First-principles data

According to LAK + Landauer transport, the CsCl-type NiAl(110) / 6.9 Cl atoms per nm² / CsCl-type NiAl(110) junction (listed from the bottom up, close-packed rows parallel) (remark: the same calculation in r2SCAN missed its lab check on sharp joins of pure metals; an idealized interface) has a resistance-area product of 28.7 fΩ m², an electron reflection coefficient R (mean) of 96.7 % and a conductance per area from the Landauer formula of 0.03373 ×10¹⁵ S/m².

According to r2SCAN + Landauer transport, the (30-32)[1-210] symmetric tilt grain boundary in hcp Ru (remark: this method missed its lab check) has a resistance-area product of 0.684 fΩ m², an electron reflection coefficient R (mean) of 51.4 % and a conductance per area from the Landauer formula of 0.7511 ×10¹⁵ S/m².

At the LAK + Landauer transport level, the asymmetric (9 -1 2)/(0 1 -5) grain boundary with a misorientation of 91° in C11b WSi2 (remark: the same calculation in r2SCAN missed its lab check on pure metals' clean boundaries; a lower structure may exist; sensitive to the cell, as the crystal has few channels) shows a resistance-area product of 13.5 fΩ m², a mean reflection coefficient for electrons arriving from the (9 -1 2) grain of 62.6 %, a mean reflection coefficient for electrons arriving from the (0 1 -5) grain of 66.9 % and a conductance per area from the Landauer formula of 0.04803 ×10¹⁵ S/m².

According to LAK + Landauer transport, the Σ21 (4-21)[11-2] symmetric tilt grain boundary in fcc Al (remark: the same calculation in r2SCAN missed its lab check) has a resistance-area product of 0.325 fΩ m², an electron reflection coefficient R (mean) of 31.1 % and a conductance per area from the Landauer formula of 0.9587 ×10¹⁵ S/m².

At the PBEsol + spin-orbit coupling + Landauer transport level, the Σ51 (551)[1-10] symmetric tilt grain boundary in bcc W (remark: the same calculation in r2SCAN missed its lab check) shows a resistance-area product of 1.28 fΩ m², an electron reflection coefficient R (mean) of 49.2 % and a conductance per area from the Landauer formula of 0.3859 ×10¹⁵ S/m².

At the PBEsol + Landauer transport level, the Σ73 (981)[-111] symmetric tilt grain boundary in fcc Ir (remark: the same calculation in r2SCAN missed its lab check; a lower structure may exist) shows a resistance-area product of 0.379 fΩ m², an electron reflection coefficient R (mean) of 43.5 % and a conductance per area from the Landauer formula of 1.147 ×10¹⁵ S/m².

According to LAK + Landauer transport, the Σ5 (740)/(810)[001] asymmetric tilt grain boundary in fcc Cu (remark: the same calculation in r2SCAN missed its lab check) has a resistance-area product of 0.200 fΩ m², a mean reflection coefficient for electrons arriving from the (740) grain of 20.0 %, a mean reflection coefficient for electrons arriving from the (810) grain of 17.1 % and a conductance per area from the Landauer formula of 0.9256 ×10¹⁵ S/m².

At the PBEsol + Landauer transport level, the Σ43 (556)[1-10] symmetric tilt grain boundary in bcc Mo (remark: the same calculation in r2SCAN missed its lab check) shows a resistance-area product of 0.672 fΩ m², an electron reflection coefficient R (mean) of 45.7 % and a conductance per area from the Landauer formula of 0.6805 ×10¹⁵ S/m².

At the PBEsol + spin-orbit coupling + Landauer transport level, the Σ13 (431)[-111] symmetric tilt grain boundary in CsCl-type IrAl (remark: the same calculation in r2SCAN missed its lab check on pure metals' clean boundaries) shows a resistance-area product of 10.3 fΩ m², an electron reflection coefficient R (mean) of 76.1 % and a conductance per area from the Landauer formula of 0.07363 ×10¹⁵ S/m².

At the r2SCAN + Landauer transport level, the (011) twin boundary in MnP-type NiSi (remark: this method missed its lab check on pure metals' clean boundaries) shows a resistance-area product of 1.83 fΩ m², an electron reflection coefficient R (mean) of 50.8 % and a conductance per area from the Landauer formula of 0.2771 ×10¹⁵ S/m².

At the r2SCAN + Landauer transport level, the Σ5 (430)/(100)[001] asymmetric tilt grain boundary in bcc Nb (remark: this method missed its lab check; may depend on the cell's size) shows a resistance-area product of 0.620 fΩ m², a mean reflection coefficient for electrons arriving from the (430) grain of 53.5 %, a mean reflection coefficient for electrons arriving from the (100) grain of 54.8 % and a conductance per area from the Landauer formula of 0.8737 ×10¹⁵ S/m².

According to r2SCAN + Landauer transport, the (10-15) twin boundary in WC-type MoP (remark: this method missed its lab check on pure metals' clean boundaries; a lower structure may exist; may not be converged) has a resistance-area product of 1.79 fΩ m², an electron reflection coefficient R (mean) of 56.7 % and a conductance per area from the Landauer formula of 0.3173 ×10¹⁵ S/m².